Calculated properties

In$_5$AlN$_4$P$_2$ (space group Cm, monoclinic), under uniaxial strain of +3.6% in the [100] direction by MACE-MPA-0+D3(BJ) (machine-learned potential) → ΔE vs. the undeformed cell 6.329 meV atom⁻¹, uniaxial stress (tension positive) 3.338 GPa
Si$_7$C$_4$Ge$_3$ (space group R3m, rhombohedral), (0001) in-plane biaxial strain of -2.25%, no out-of-plane cell relaxation by DFT (PBE) → ⟨d$_{NN}$⟩ 1.993 angstrom, minimum first-shell coordination distance d$_{min}$ of Ge 2.301 angstrom, longest Ge–neighbour distance in the first coordination sphere 2.392 angstrom